Computed values

compound; space group; system; functional; result
GeSnSiC3; P1; -; r2SCAN; avg. distance from Sn to its 2 NNs 2.201 Å
Zr2Ta2WC5; C2/m; neutral H interstitial, 30-atom cell; r2SCAN; displacement d_max of the most displaced host atom 0.132 Å